bare Ir(111) surface, surface Ir atom (bonded to H and 9 Ir; level with the adsorbate-free surface's top heavy atom; one of 2 alike) beside reacted SiH3Cl (split into ClSi (on Ir) and 3 × H (on Ir)), θ = 0.98 nm⁻² by RPBE ΔSCF on r2SCAN+rVV10 geometries (remark: its lab check passed, but had no case like this; other products may be lower) → BE(Ir 4f7/2) relative to the Fermi edge with single-line experimental calibration 60.36 eV, Ir 4f7/2 binding energy shift relative to the substrate peak -0.45 eV